First-principles data

When a gallium dopant on a hafnium site in HfSiO₄ (I4₁/amd, no. 141) is calculated with DD-RSH-CAM, the shortest Ga–O separation, defect charge +1 is 1.93 Å, the displacement of Ga from the lattice site in charge state +1 is 0.43 Å, the shortest Ga–O separation, defect charge -1 is 2.05 Å, the displacement of Ga from the lattice site in charge state -1 is 0.01 Å, the shortest Ga–O separation, defect charge -3 is 2.32 Å and the displacement of Ga from the lattice site in charge state -3 is 0.00 Å.
We ran ωB97X-D3(BJ) on gaseous SnCl2(NH3)⁺ (doublet, cation of: amminedichlorotin) and found that its center–ligand internuclear distance R(Sn–Cl) is 2.278 Å, its tin–nitrogen distance is 2.245 Å, its ∠Cl–Sn–Cl is 115 ° and its chlorine–tin–nitrogen angle is 96 °.
We ran r²SCAN on 90° Shockley partials in BP (F-43m, no. 216) (Burgers vector 1/6⟨112⟩, line along ⟨110⟩, glide plane (111), core structure: glide set, with the single-period reconstruction, dipole array with cores 16 Å apart) (remark: this method missed its lab check; the cell has little or no gap, so it may not be converged) and found that its core energy relative to the lowest-energy core structure in r2SCAN, average of the B and P cores is 0.093 eV/Å.
When CoSi₂ (Fm-3m, no. 225) (fluorite-type structure, in uniaxial strain normal to (100), lateral lattice held) is calculated with r²SCAN (remark: run without spin, though a magnetic state lies lower at the highest stress; past the first instability in r2SCAN), the true stress in tension at 27% strain is 32.0 GPa, the true stress in tension at 30% strain is 33.4 GPa, the true stress in tension at 33% strain is 34.6 GPa, the true stress in tension at 36% strain is 35.5 GPa, the true stress in tension at 39% strain is 36.4 GPa and the true stress in tension at 42% strain is 36.9 GPa.
When zinc blende Al0.67Sc0.33N with Mg on 6.25% of the cation sites and compensating vacancies on 2.08% of the N sites (stress-free, one quasi-random Al29Sc16Mg3N47 cell) is calculated with r²SCAN (remark: not checked against measurements), the relative energy with respect to the wurtzite phase is 129.2 meV per formula unit.
We ran HSE06-D3(BJ)//r²SCAN+rVV10 on the reaction pyridine → C5H4N* + H* (by C-H scission) on wz-CoO(0001) with 5.7 bridging OH nm⁻², as a model of the native oxide on cobalt (1.40 nm² supercell) (remark: r2SCAN+rVV10 missed its lab check on barriers; a lower path may exist; other bonds change too) and found that its saddle-point energy relative to the isolated reactants is 0.09 eV.
We ran r²SCAN on the 90 O atoms in amorphous In-Ga-Zn-O (In:Ga:Zn = 5:1:6) (defect-free, melt-quenched sample 3) (remark: not checked against measurements; a learned potential made the glass) and found that its mean initial-state 1s binding energy of the 3 O atoms bound to 1 Ga and 3 Zn minus that of all O atoms is 0.34 eV, its mean initial-state 1s binding energy of the 3 O atoms bound to 2 In and 1 Ga minus that of all O atoms is 0.02 eV, its average initial-state O 1s binding energy shift of the 6 atoms coordinated by 2 In, 1 Ga and 1 Zn relative to the overall O average is 0.27 eV, its mean initial-state 1s binding energy of the 7 O atoms bound to 2 In and 1 Zn minus that of all O atoms is -0.49 eV, its mean initial-state 1s binding energy of the 21 O atoms bound to 2 In and 2 Zn minus that of all O atoms is 0.00 eV and its initial-state O 1s core-level shift (CLS) from the mean binding energy of all O sites, averaged over the 3 with 3 In nearest neighbours is -0.19 eV.
When the aqueous complexation reaction [In(H₂O)₆]³⁺ + SO₄²⁻ = [In(SO₄)(H₂O)₅]⁺ + H₂O (ligand, in any protonation state: sulfate) is calculated with ωB97M-V/C-PCM//B3LYP-D4 with no outer waters (remark: the same calculation in ωB97M-V/SMD missed its lab check), the log10 of the stability constant at 25 °C is 26.8.
We ran r²SCAN on a Zn atom (bonded to 4 O; 3.47 Å from the defect) at an O vacancy holding two H (charge +2; as one H on metal and a hydroxyl; the missing O was bonded to 2 In and 2 Zn; nearest metals In at 2.2 Å, In at 2.6 Å, Zn at 2.7 Å, Zn at 3.0 Å and In at 3.8 Å) in amorphous In-Ga-Zn-O (In:Ga:Zn = 2:1:2) (remark: such values missed their lab check; a learned potential made the glass; the structure isn't a minimum in HSE06; the sign means little, as η is near 1) and found that its ⁶⁷Zn NQCC (C_Q) is -26.9 MHz and its EFG asymmetry parameter η is 0.91.
We ran r²SCAN ΔSCF on r²SCAN+rVV10 geometries on a Ta atom (in C10H29N4Ta; bonded to 4 N, and to O of the surface) of reacted Ta(NtBu)(NMe2)3 (turned into C10H29N4Ta (with H2 from the slab, on O)) on (101) surface of α-cristobalite SiO₂ with a single-silanol density of 4.9 nm⁻² (coverage = 0.61/nm2) (remark: not checked against measurements; other products may be lower; less sure for a transition metal in a compound) and found that its core-level Ta 4f7/2 binding-energy shift (relative to Ta bonded to 4 N in gaseous Ta(NtBu)(NMe2)3) is 1.50 eV, its initial-state part of the Ta 4f7/2 shift (relative to Ta bonded to 4 N in gaseous Ta(NtBu)(NMe2)3) is 1.96 eV and its final-state (screening) part of the Ta 4f7/2 shift (relative to Ta bonded to 4 N in gaseous Ta(NtBu)(NMe2)3) is -0.46 eV.
We ran transition-state theory on RPBE//r²SCAN+rVV10 on the etch step *AlF2 + HF(g) → *AlF2-F + H (on 1 O) (HF splitting its H-F bond) on amorphous Al₂O₃ surface with 7.2 fluorine atoms per square nanometer (site with one Al initially bonded to two F (1.65, 1.72 Å) and two O (1.79, 1.82 Å), cell area 1.11 nm²) (remark: not checked against measurements; a higher saddle may lie on the way; a lower path may exist; one patch of a glass that a learned potential made; one site of one small amorphous model; the surface is metastable, as it has a lower form) and found that its log10 of the reaction rate per free site in s⁻¹ from the gas phase at 1 Torr and 250 °C is -2.1, its log10 of the reaction rate per free site in s⁻¹ from the gas phase at 1 Torr and 600 °C is -0.3, its log10 of the rate constant in s⁻¹ for reaction from the adsorbed state at 25 °C is -5.0, its log10 of the rate constant in s⁻¹ for reaction from the adsorbed state at 250 °C is 2.6 and its log10 of the rate constant in s⁻¹ for reaction from the adsorbed state at 600 °C is 6.7.
When a freestanding (100)-oriented antipolar Pbca ZrO₂ thin film with a thickness of 6 cation layers (hkl in the 10.1 × 5.3 × 5.1 Å cell setting, NH-for-O substitution at 2 per 27 Å² on each face) is calculated with one-shot HSE06 on r²SCAN+rVV10 orbitals and geometries (remark: not checked against measurements; sensitive to the arrangement of H; the k-mesh can miss a band edge), the VBM depth below the mean vacuum level of the two faces is 6.25 eV, the electron affinity averaged over both surfaces is 1.57 eV and the calculated band gap (counting any surface states) is 4.67 eV.
When the gas-phase ion-pair formation e⁻ + WCp(CO)2(NO) → WCp(CO)(NO)⁻ + CO⁺ + e⁻ is calculated with PBE0-D3(BJ)//ωB97X-D3(BJ) (remark: not checked against measurements), the thermodynamic energy threshold E_thr at 0 K is 15.19 eV.
When an ordered monolayer of the carboxylic acid C13H10O2 (R-COOH → RCOO* + ½ H2, R = biphenyl-4-yl) on unmodified TiN (100) surface is calculated with rev-vdW-DF2 (remark: this kind of calculation missed its lab check), the grafting density giving the lowest per-molecule energy (of 3.2, 3.74 and 4.48) is 4.48 molecules/nm².
When a parallel bilayer of BN midway between Ab Bc and Ab Ca stacking (at +4% biaxial strain, sites lettered from the bottom, anions in capitals) is calculated with r²SCAN+rVV10 (remark: not checked against measurements), the energy relative to Ab Bc stacking is 5.38 meV per unit cell and the spacing of the atomic planes bounding the van der Waals gap is 3.340 Å.
We ran RPBE + transition-state theory with a kT/h prefactor on ordinary Hf–O bond in the vicinity of the interface of amorphous HfO₂ on amorphous InGa₃Zn₂O₈ (3.0 Å into the amorphous HfO2 from interface 1, total charge 0, reaction: Hf-O + H2O → Hf-OH + H-O) (remark: one path at one site in one model; a route with other bond changes is lower; may include a change elsewhere in the stack; the products have a lower arrangement; not checked against measurements) and found that its log10 k_r (s⁻¹, ZPE-corrected, T = 125 °C) is 0.9 and its log10 k_r (s⁻¹, ZPE-corrected, T = 400 °C) is 6.0.
We ran PBEsol on HSE06 geometries on interstitial titanium in 4H-SiC (4H polytype, charge +1, spin 3/2, about C3v symmetry, nucleus: C with 4 Si at 1.86 to 1.89 Å, 3.94 Å from the atom with the most spin, mean of 3 alike) and found that its ¹³C isotropic hyperfine parameter a_iso is 5.89 MHz, its axial component b of the carbon-13 hyperfine tensor (A∥ = a + 2b) is 0.30 MHz and its net unpaired spin inside the atomic Voronoi polyhedron is 0.010 electrons.
When A15 Mo3Ge (Pm-3n) (averaged over orientations, single crystal with fully diffuse surfaces) is calculated with PBEsol + a Boltzmann size-effect model (remark: not checked against measurements; its bulk resistivity comes from a calculation that missed its lab check), the 295 K resistivity of a 5 nm-thick film is 23.5 μΩ-cm, the 295 K resistivity of a 10 nm-thick film is 19.0 μΩ-cm, the 295 K resistivity of a 20 nm-thick film is 16.7 μΩ-cm and the 295 K resistivity of a 50 nm-thick film is 15.4 μΩ-cm.
We ran HSE06 ΔSCF on r²SCAN+rVV10 geometries on a surface Ge atom (bonded to 3 Ge, and to O of the adsorbate; 0.6 Å below the adsorbate-free surface's top heavy atom) beside intact adsorbed iPrOH on bare Ge(100) slab with p(2×2) dimer buckling (coverage = 0.78/nm2) (remark: a 3p hole stands in for the 3d one) and found that its Ge 3d5/2 binding energy (referenced to the vacuum level of the adsorbate-free surface, calibrated to one measured line) is 34.35 eV and its Ge 3d5/2 binding energy shift relative to the substrate peak is 0.53 eV.
When the isolated neutral Ca–W diatomic system (lowest electronic state found, unrestricted calculation) is calculated with scalar-relativistic r²SCAN, the total spin squared ⟨S²⟩ at an interatomic distance of 0.7 Å is 0.00, the total spin squared ⟨S²⟩ at an interatomic distance of 0.8 Å is 0.00, the total spin squared ⟨S²⟩ at an interatomic distance of 0.9 Å is 2.01, the total spin squared ⟨S²⟩ at an interatomic distance of 1 Å is 2.01, the total spin squared ⟨S²⟩ at an interatomic distance of 1.1 Å is 2.01 and the total spin squared ⟨S²⟩ at an interatomic distance of 1.2 Å is 2.01.
When GaN (wurtzite), Mg content 4.17% and Zr content 4.17% of cation sites (zero external stress, random alloy modelled by one Ga₄₄Mg₂Zr₂N₄₈ SQS, no domain walls) is calculated with HSE (remark: not checked against measurements), the piezoelectric modulus e33 is 0.94 C m⁻², the piezoelectric modulus e31 is -0.44 C m⁻², the piezoelectric modulus e15 is -0.29 C m⁻² and the e31,f is -0.71 C m⁻².
When the reaction Hf(NMe2)4 → Hf(NMe2)3* + NMe2* (Hf(NMe2)4 = tetrakis(dimethylamido)hafnium) at a full inhibitor layer of iodoethane (bound by EtI → C2H4* + I* + ½ H2; 2.5 per nm²) on clean ruthenium (0001) surface (1.57 nm² surface unit cell, gas-phase pressure of 10 Pa) is calculated with transition-state theory on optB88-vdW//r²SCAN+rVV10 (remark: not checked against measurements; from a constrained structure, not a true saddle; the inhibitors move aside, over an unknown barrier; with estimated vibrations), the log10 of the surface reaction rate constant relative to the adsorbed state, k in s⁻¹, T = 250 °C is -10.0.
When a Si DB backed by three Si atoms near the Si(001)/Al₂O₃ interface (0.5 Å into the Si from interface 2, the lower (001) face of Si against Al2O3, total charge +1, reaction: Si-H + H in a bond of the channel → bare Si + H2) is calculated with r²SCAN + harmonic transition-state theory (remark: one path at one site in one model; only H's modes are counted; no tunnelling; the same calculation in HSE06 missed its lab check), the H/D KIE for the forward step at 125 °C is 2.1, the H/D KIE for the forward step at 400 °C is 1.7, the hydrogen-to-deuterium isotope effect on the backward reaction rate at 125 °C is 2.4 and the hydrogen-to-deuterium isotope effect on the backward reaction rate at 400 °C is 2.1.
When an O atom (neighbours Ga at 1.84 Å (which has 3 O), Ga at 1.84 Å (4 O), In at 2.27 Å (5 O); 2.92 Å from the defect) at an O vacancy (charge +1; the missing O was bonded to 1 In, 2 Ga and 1 Zn; nearest metals Ga at 2.0 Å, In at 2.4 Å, Ga at 2.5 Å, Ga at 2.8 Å and Zn at 2.9 Å) in amorphous InGaZnO4 is calculated with HSE06 on r²SCAN geometries (remark: a learned potential made the glass; it may ionize in a larger cell; this form is never the stable one in HSE06), the site-projected s spin magnetisation (PAW sphere) is 0.007 electrons and the p component of the local spin magnetization in the PAW sphere is 0.047 electrons.